{"compound": "the gas-phase dissociation MoF2Cl⁺ → MoFCl + F⁺", "method": "ωB97M-V//ωB97X-D3(BJ)", "remark": "not checked against measurements", "dissociation energy at 0 K [eV]": 13.48}
{"compound": "Nb–Tl pair (neutral atoms, isolated)", "system": "b = 0 trajectory on the lowest electronic state found, as a function of relative translational energy", "method": "scalar-relativistic r²SCAN", "remark": "not checked against measurements; lacks spin-orbit coupling, which matters here", "r_min at 1 eV [angstrom]": 2.160, "r_min at 3 eV [angstrom]": 2.043, "r_min at 10 eV [angstrom]": 1.818, "r_min at 30 eV [angstrom]": 1.552, "r_min at 100 eV [angstrom]": 1.247}